DFT results

Ti8Mo9Al47 in Pmmm, neutral Mo vacancy, Mo-rich by r2SCAN → formation energy E_f 0.1 eV